{"formula": "SrNi4Sn6", "sg": "I-42m", "xc": "DFT-r2SCAN", "DOS at the Fermi level [per eV per atom]": 0.54}
{"formula": "Ca-Ir-Pt compound Ca4IrPt", "sg": "C2/c", "xc": "DFT-r2SCAN", "DOS at the Fermi level [per eV per atom]": 0.41}
{"formula": "Mn-Pt-Cu-Ga compound MnPtCuGa", "sg": "F-43m", "xc": "DFT-r2SCAN", "DOS at the Fermi level [per eV per atom]": 0.36}
{"formula": "copper americium telluride (Cu3AmTe3)", "sg": "R-3", "xc": "DFT-r2SCAN", "DOS at the Fermi level [per eV per atom]": 0.49}
{"formula": "lanthanum yttrium boride (LaY3B24)", "sg": "Cmmm", "xc": "DFT-r2SCAN", "DOS at the Fermi level [per eV per atom]": 0.10}
{"formula": "Co6GeSi", "sg": "P4/mmm", "xc": "DFT-r2SCAN", "DOS at the Fermi level [per eV per atom]": 0.46}
{"formula": "La2Ir4Sb3As", "sg": "P-4m2", "xc": "DFT-r2SCAN", "DOS at the Fermi level [per eV per atom]": 0.52}
{"formula": "Eu2AuGe3", "sg": "Fmmm", "xc": "DFT-r2SCAN", "DOS at the Fermi level [per eV per atom]": 0.43}